Calculated properties

r²SCAN gives a neutral V_Se center (next to 1 Cd, 2 Hg and 1 Zn) in CdHgZn₂Se₄ (#6) (cell size N_atoms = 32) a mean outward relaxation of the nearest neighbours around the defect of -0.347 Å and a maximum displacement of a host atom from its unrelaxed position of 0.836 Å.
r²SCAN predicts that the (11-20) surface of Ta2NbWC4 (R3m) (7.8 Å film) has a DOS within ~0.2 eV of EF of 0.392 states/eV per atom.
r²SCAN predicts that Ga3Al2P2Sb3 (R3m) has a formation energy from the elements of -0.32 eV per atom.
mBEEF predicts that Ca₃SbBr₃ (#221) has a volume per atom of 33.4 Å³ per atom.
GGA-PBEsol predicts that a Pb_Ga center in Nb₃GaC₂ (#194) (1 out of 8) has a DOS within ~0.4 eV of EF of 0.331 states/eV per atom.
r2SCAN+D3(BJ)-ATM+SOC predicts that a FrCuAs(010) slab (#12) (6.2 Å thick) (remark: doubtful: it includes the strain energy of another functional's geometry) has a specific surface energy of 0.54 J m-2.
r²SCAN gives the (110) surface of ScPd2Pb (Fm-3m) (7.0 Å film) a specific surface energy of 1.02 J m-2.
r²SCAN predicts that Na₈Mo₂N₄SO₃ (#1) has a formation energy from the elements of -1.18 eV per atom.
N12 gives Zn substituting for Co (next to 6 Co and 6 Ni) in Fe3Co2Ni5 (P3m1) (25% Zn) a DOS within ~0.4 eV of EF of 1.315 states/eV per atom, a spin polarization ratio near the Fermi energy of -29.35 %, a total spin moment ms of the cell of 23.44 Bohr magnetons and a largest local magnetic moment (spin contribution) of 2.365 Bohr magnetons.
r²SCAN gives the (001) surface of InGaTe3 (P21/c) (11.0 Å film) an ionisation energy of 5.34 eV.
MS-PBEl gives an YSc₂N₃(100) slab (#129) (4.9 Å thick) (remark: doubtful: it includes the strain energy of another functional's geometry) a specific surface energy of 2.71 J m-2.
PBE0-1/3 gives a Bi_Ge center in spinel Mg₂GeO₄ (1 out of 8) a calculated HOMO-LUMO gap of 2.815 eV, a total spin moment ms of the cell of 1 Bohr magnetons and a largest local magnetic moment (spin contribution) of 0.180 Bohr magnetons.
r²SCAN gives Co₂FeNi (#25) (remark: doubtful: this method may have relaxed the cell to another structure than the given one) a volume per atom of 11.1 Å³ per atom.
r2SCAN+rVV10 gives a Sb_Os center in OsBr₄ (#65) (1 out of 6) a unit cell dimension a of 8.418 Å, a unit cell dimension b of 8.881 Å, a length of lattice vector c of 3.805 Å, a mean dopant–neighbour distance over the 6 closest atoms of 2.718 Å and a change in cell volume per atom of 2.463 %.
DD-RSH-CAM predicts that Sr₂SnI₆ (#166) has a calculated largest spacing between adjacent energy levels near the Fermi level of 3.196 eV and a calculated HOMO-LUMO gap of 3.196 eV.
r²SCAN predicts that a (100) film of MoCo2Pt (about 7 Å thick, with Ni for the outermost Co) has a net magnetic moment μ of 0.31 Bohr magnetons per atom.
MACE-MPA-0 (machine-learned potential) predicts that Fe₆Co₂N (#139) has a B0 of 235 GPa.
r2SCAN+SOC gives a Ti_As center in Ag₃AsO₄ (#218) (1 out of 4) an energy of substitution of -3.95 eV.
SevenNet-0+D3(BJ) (machine-learned potential) gives K₂SrZn₂Se₂S₂ (#8) a G_VRH of 12.42 GPa, a polycrystalline Young's modulus (Hill) of 32.27 GPa, an ω_max(Γ) of the simulation cell of 282.8 cm^-1, a ΔH_mix relative to K₂SrZn₂S₄ (C2/m) and K₂SrZn₂Se₄ (C2/m) of 3.618 meV per atom, a Poisson's ratio from the Hill-averaged bulk and shear moduli of 0.299 and a polycrystalline longitudinal sound velocity of 3.427 km/s.
HSE predicts that the (001) surface of Co2Ni3Al2 (C2/m) (11.2 Å film) has a calculated E_gap of 0.00 eV.
GGA-PBEsol gives an InGa₄AsSb₄(010) slab (#8) (4.3 Å thick) an electron affinity (EA) of 3.86 eV.
OFR2 predicts that CaNi₂Pd₂Ga₆ (#38) has a volume per atom of 15.5 Å³ per atom.
r²SCAN gives a Pt_Ir center in Zr₂V₃Ir (#166) (12.5% Pt substitution) (remark: doubtful: the average over energy may be far from the value at the Fermi level itself, and can even change the other way) a DOS within ~0.4 eV of EF of 0.773 states/eV per atom.
vdW-DF2 gives a Ge_Ga center (site 2 of 2) in Ga₃AlP₄ (#121) (1 out of 15) (remark: doubtful: it includes the strain energy of another functional's geometry) an energy of substitution of 1.79 eV.
PET-MAD-S 1.6+D3(BJ) (machine-learned potential) gives the (10-10) surface of Cs3ClBr2 (P-3m1) (4.3 Å film) a specific surface energy of 0.28 J m-2.
r²SCAN gives an Ag₈Al₃(100) slab (#12) (8.8 Å thick) a DOS within ~0.2 eV of EF of 0.315 states/eV per atom.
BLYP predicts that a Cd₄HgS₂Se₃(112̄0) slab (#160) (4.2 Å thick) has an ionisation energy of 5.52 eV.
r2SCAN+rVV10 predicts that Al₈Si (#139) (remark: doubtful) has a DOS within ~0.2 eV of EF of 0.385 states/eV per atom.
MS-PBEl predicts that Fe substituting for Co in Ti4Co (I4/m) (1 in 5) has a DOS within ~0.4 eV of EF of 1.231 states/eV per atom.
HSE predicts that the (111) surface of MoZn3 (Pm-3m) (11.0 Å film) has a DOS within ~0.2 eV of EF of 0.414 states/eV per atom.
MACE-MPA-0 (machine-learned potential) gives NiPtCu₁₂ (#2) a volume per atom of 12.2 Å³ per atom.
r²SCAN predicts that K₄TlInCl₆ (#12) (remark: doubtful) has a direction-averaged hole mass mh (harmonic mean) of 1.185 m0.